Simulation summary

According to r2SCAN on r2SCAN+rVV10 geometries, a surface Ir atom (bonded to 9 Ir, and to C of the adsorbate; 1.1 Å below the adsorbate-free surface's top heavy atom) beside intact adsorbed CoCp(CO)2 on Ir(111)-(2×2) with 0.25 ML of O in fcc sites (surface concentration Γ = 0.98 nm⁻²) (remark: partly dissociated, with a bond stretched by over 18%; at best metastable, as a reacted form is lower; a bond of the surface opens) has an Ir Bader charge (ground state) of 0.07 e and a Bader charge on Ir in the core-hole state, including the charge of the hole of -0.10 e.